{"formula": "m-zirconium oxide", "case": "Sr-F pair (Sr(Zr)–F(O)), charge 0, spin 1/2, on the O site with 3 Zr at a mean 2.09 Å, about C1 symmetry, nucleus: Zr with 7 O at 2.05 to 2.25 Å, 3.12 Å from the atom with the most spin", "xc": "PBEsol on HSE06 geometries", "remark": "this charge is never the stable one", "quadrupole interaction constant eQV_zz/h for zirconium-91 [MHz]": -22.2, "net spin within the atom's Voronoi cell [electrons]": -0.003}
{"formula": "ordered Hf₀.₅Zr₀.₅O₂", "sg": "#7", "case": "F-Al pair (F(O)–Al(Hf)), polar orthorhombic phase, Hf and Zr in alternate (001) planes, charge +1, spin 1/2, on the O site with 2 Hf and 1 Zr at a mean 2.11 Å, about C1 symmetry, nucleus: Zr with 7 O at 2.02 to 2.43 Å, 2.43 Å from the atom with the most spin", "xc": "PBEsol on HSE06 geometries", "remark": "a lower, rearranged state exists", "quadrupole interaction constant eQV_zz/h for zirconium-91 [MHz]": -46.0, "net spin within the atom's Voronoi cell [electrons]": -0.008}